Computed values

With DFT (PBEsol), we obtain for Fe2RhAu5Al4 in I4/mmm (remark: doubtful: the cell and its end members may not have kept one structure) a mixing energy relative to FeRh3Al2 and FeAu3Al2 in the P4/mmm structure of -24.11 meV/atom.